Calculations on LaScO3 [P3m1] with AM05 (remark: doubtful: the cell is unstable against strain in DFT) yield an elastic constant C11 of 193.2 GPa, an elastic constant C12 of 147.3 GPa, an elastic constant C13 of 74.93 GPa, an elastic constant C33 of 128.2 GPa and an elastic constant C44 of 62.54 GPa.
Calculations on Ba2HfVS6 [P-3m1] with PET-OMat-S (machine-learned potential) yield an elastic constant C11 of 72.40 GPa, an elastic constant C12 of 30.67 GPa, an elastic constant C13 of 13.99 GPa, an elastic constant C33 of 77.89 GPa and an elastic constant C44 of -0.61 GPa.
With PET-MAD-S 1.6 (machine-learned potential), we obtain for Mg2AsI [R3m] an elastic constant C11 of 54.95 GPa, an elastic constant C12 of 28.85 GPa, an elastic constant C13 of 8.14 GPa, an elastic constant C33 of -3.85 GPa and an elastic constant C44 of 3.71 GPa.
Calculations on ZnSnO2 [P4mm] with SevenNet-0+D3(BJ) (machine-learned potential) (remark: doubtful: it relaxed to a cell whose proportions differ from the given one's by over 8%) yield an elastic constant C11 of 82.07 GPa, an elastic constant C12 of 61.15 GPa, an elastic constant C13 of 8.48 GPa, an elastic constant C33 of 34.24 GPa and an elastic constant C44 of -3.54 GPa.
With SevenNet-l3i5 (machine-learned potential), we obtain for SrCa2CO [P3m1] an elastic constant C11 of 42.91 GPa, an elastic constant C12 of 3.60 GPa, an elastic constant C13 of -0.11 GPa, an elastic constant C33 of -0.14 GPa and an elastic constant C44 of -0.02 GPa.
Calculations on V2CSi [R-3m] with PET-OMat-S (machine-learned potential) yield an elastic constant C11 of 283.9 GPa, an elastic constant C12 of 116.9 GPa, an elastic constant C13 of 131.4 GPa, an elastic constant C33 of 326.9 GPa and an elastic constant C44 of -3.41 GPa.
Calculations on Ni3AgCuIn [P-6m2] with PET-OMat-S (machine-learned potential) yield an elastic constant C11 of 153.2 GPa, an elastic constant C12 of 196.7 GPa, an elastic constant C13 of 57.05 GPa, an elastic constant C33 of 267.6 GPa and an elastic constant C44 of 9.83 GPa.
Calculations on MoAl2 [I4/mmm] with DFT (PBE) (remark: doubtful: the cell is unstable against strain in DFT) yield an elastic constant C11 of 109.2 GPa, an elastic constant C12 of 199.4 GPa, an elastic constant C13 of 106.6 GPa, an elastic constant C33 of 215.9 GPa and an elastic constant C44 of 79.69 GPa.
Calculations on LaLuO3 [P3m1] with DFT (PBE) yield an elastic constant C11 of 204.7 GPa, an elastic constant C12 of 137.8 GPa, an elastic constant C13 of 75.23 GPa, an elastic constant C33 of 138.0 GPa and an elastic constant C44 of 61.95 GPa.
With MACE-MPA-0 (machine-learned potential), we obtain for LiCaPb2 [F-43m] an elastic constant C11 of 26.72 GPa, an elastic constant C12 of 38.85 GPa and an elastic constant C44 of 8.98 GPa.
Calculations on AgAlSTe [R3m] with SevenNet-l3i5 (machine-learned potential) yield an elastic constant C11 of 84.94 GPa, an elastic constant C12 of 61.01 GPa, an elastic constant C13 of 48.27 GPa, an elastic constant C33 of 88.43 GPa and an elastic constant C44 of -19.86 GPa.
With DFT (PBEsol), we obtain for Cu4NCl [P-43m] (remark: doubtful: the cell is unstable against strain in DFT) an elastic constant C11 of 77.97 GPa, an elastic constant C12 of 84.35 GPa and an elastic constant C44 of -1.88 GPa.
With SevenNet-0 (machine-learned potential), we obtain for AgNiSbCl [R3m] (remark: doubtful: it relaxed to a cell whose proportions differ from the given one's by over 8%) an elastic constant C11 of 37.51 GPa, an elastic constant C12 of 54.36 GPa, an elastic constant C13 of 42.21 GPa, an elastic constant C33 of 87.86 GPa and an elastic constant C44 of -11.29 GPa.
Calculations on SbAlPAs [P3m1] with r2SCAN meta-GGA (remark: doubtful: the cell is unstable against strain in DFT) yield an elastic constant C11 of 110.7 GPa, an elastic constant C12 of 36.19 GPa, an elastic constant C13 of 5.37 GPa, an elastic constant C33 of 22.32 GPa and an elastic constant C44 of -7.84 GPa.
With SevenNet-0 (machine-learned potential), we obtain for GaAl4BN6 [P3m1] an elastic constant C11 of 156.4 GPa, an elastic constant C12 of 333.4 GPa, an elastic constant C13 of 114.9 GPa, an elastic constant C33 of 414.1 GPa and an elastic constant C44 of 74.09 GPa.
Calculations on CuAl2 [I4/mmm] (in the unit cell of RuAl2) with MACE-MPA-0 (machine-learned potential) yield an elastic constant C11 of 89.89 GPa, an elastic constant C12 of 127.0 GPa, an elastic constant C13 of 132.2 GPa, an elastic constant C33 of 117.8 GPa and an elastic constant C44 of 48.56 GPa.